1. orthorhombic Ca2CdAsSb [Cmc21], lattice fixed to that of Ca2MgAsSb: HISS+SOC calculated band gap Eg 1.45 eV
2. cubic YTiAl4 [F-43m]: HISS calculated band gap Eg 0.00 eV